Simulation summary

compound	symmetry	method	avg. NN distance at the B site (4 neighbors) [Å]
Ga5BP6	Cm	GGA-PBEsol	2.029
monoclinic In3BAs4	Cm, #8	GGA-PBEsol	2.205
monoclinic BAl7N8	Pm, #6	GGA-PBEsol	1.690
monoclinic GaBAl4N6	Cm, #8	GGA-PBEsol	1.698
monoclinic B3Al2NP4	Cm, #8	GGA-PBEsol	2.161
monoclinic GaB3PSb2As	Pm, #6	r²SCAN	2.204
monoclinic Ga3B3As2Sb4	Cm, #8	GGA-PBEsol	2.274
monoclinic BAl5P6	Cm, #8	GGA-PBE	2.118
monoclinic InB4Sb5	Cm, #8	r²SCAN	2.319
monoclinic InBAl2N4	Cm, #8	GGA-PBEsol	1.694
B3AlP4	Cm	r²SCAN	2.019
ScB3N4	Cm	GGA-PBEsol	1.693
monoclinic B2Al4PAs5	Cm, #8	GGA-PBEsol	2.143
monoclinic In3BN4	Pm, #6	r²SCAN	1.756